Calculated properties

- amorphous SiO<sub>2</sub> with 4.1 OH/nm², band of the umbrella of CH3 bonded to N (3 modes per cell) at the reacting site after the step O-H* + Hf(NEtMe)4 → O-Hf(NEtMe)3* + HNEtMe, simulation cell of 1.5 nm²: r2SCAN+rVV10 (remark: not checked against measurements; one small patch, and a learned potential made the glass; the product may have lower forms) out-of-plane IR intensity per cell 1.1 km/mol
- hydroxylated alpha-Al<sub>2</sub>O<sub>3</sub> (0001) carrying 15.3 × 10¹⁴ bridging OH/cm², band of the antisymmetric deformation of CH3 bonded to Si (6 modes per cell) at the reacting site after the step O-H* + SiMe3Cl → O-SiMe3* + HCl, simulation cell of 1.4 nm²: rev-vdW-DF2 (remark: not checked against measurements; the product may have lower forms) out-of-plane IR intensity per cell 8.7 km/mol
- hydroxylated monoclinic HfO2(-111), with 2.3 terminal OH and 2.3 bridging OH per nm², band of the antisymmetric N-C stretch of CH3 bonded to N (mixed with the rock of CH3 bonded to N; skeletal bend at Si bonded to two C, N and O; one mode per cell) at the reacting site after the step O-H* + SiMe2(NMe2)2 → O-SiMe2(NMe2)* + HNMe2, 1.3 nm² cell: DFT (PBEsol) (remark: not checked against measurements; the product may have lower forms) out-of-plane IR intensity per cell 0.0 km/mol
- H–Ge(100)(2×1) with one Ge–H bond per dimer atom, band of the Ge-H stretch of GeH bonded to three Ge (one mode per cell) at the reacting site before the step Ge-H* + SiMe3(NMe2) → Ge-NMe2* + SiHMe3, simulation cell of 1.3 nm²: r2SCAN+rVV10 (remark: not checked against measurements; this method's intensities are noisy on Si and Ge, and weak ones by twofold or more) out-of-plane IR intensity per cell 28 km/mol